[PET-OMAD-S (machine-learned potential)] Ag9Cu (P4/mmm), (110) surface, 8.1 Å film: surface energy = 1.2 J/m²
[PET-OMAD-S (machine-learned potential)] YGa3 (R-3m), (10-11) surface, 10.4 Å film: surface energy = 0.9 J/m²